r²SCAN gives an O atom (bonded to 2 In, 1 Ga and 1 Zn; 1.92 Å from the defect) at interstitial H (charge +1; as a hydroxyl; nearest metals Zn at 2.3 Å, Zn at 2.4 Å, In at 2.6 Å, Zn at 2.7 Å and Ga at 2.9 Å) in a-InGaZnO₄ at a low density of 4.75 g/cm³ (remark: such values missed their lab check; a learned potential made the glass) a quadrupole coupling C_Q of ¹⁷O of 3.31 MHz and a field-gradient asymmetry η of 0.63.